ordered GeSe₀.₇₅S₀.₂₅ (P1̄), germanium-site zirconium (Zr_Ge), site 2i at 0.24 0.62 0.62
functional: HSE
remark: further charges may be stable
zero phonon line (electron capture at charge +2): 0.89 eV
relaxation energy (electron capture at charge +2): 0.21 eV
mean phonon energy (electron capture at charge +2): 21 meV
lower bound on the Huang Rhys factor (electron capture at charge +2): 10.0
classical barrier to nonradiative capture (electron capture at charge +2): 0.54 eV
emission peak if radiative (electron capture at charge +2): 0.68 eV